Computed values

Compound, Space group, Case, Theory, Result
VNiSi (vanadium nickel silicide), #216, -, PET-OMat-S (machine-learned potential), ΔH_f -0.36 eV/atom
HfMoN₂ (hafnium molybdenum nitride), #174, "substitutional Zr on the Hf site (3-fold site), doped with 16.7% zirconium", DFT-r2SCAN, a 5.241 Å; c-axis length 5.817 Å; ΔV/V (per-atom volumes) 0.234 %
AgAl, R-3m, "(11-20) surface, 4.4 Å film", DFT (LDA), workfunction 4.70 eV
intermetallic FeCo₂Zn, #123, -, DFT-PBE, bulk modulus B_0 163 GPa